Computed values

Compound, System, Method, Remark, Result
a Si dangling bond (backed by two Si and one Ge) near the interface of HfO2/SiO2 on Si0.75Ge0.25(001) strained to Si, "0.4 Å into the Si0.75Ge0.25 from interface 1, the upper (001) face of Si0.75Ge0.25 against SiO2, total charge 0, reaction: Si-H + HF → Si-F + H2", HSE06, one path at one site in one model; the molecule starts bonded to another atom; not checked against measurements, initial-state energy relative to the isolated neutral passivated site and gas-phase HF -0.84 eV
SiO2 on fully strained Si0.75Ge0.25(110) (a_∥ = a_Si), "Si dangling bond (backed by three Si, a centre of the Pb family) near the interface, 0.7 Å into the Si0.75Ge0.25 from interface 2, total charge 0, reaction: Si-H + HF → Si-F + H2", RPBE, one path at one site in one model; an end point may not be fully relaxed; not checked against measurements, initial-state energy relative to the isolated neutral passivated site and gas-phase HF 1.23 eV; relative energy of the transition structure (zero: neutral passivated defect alone + gaseous HF) 2.39 eV; asymptotic reaction energy (separated reactants to separated products) -0.51 eV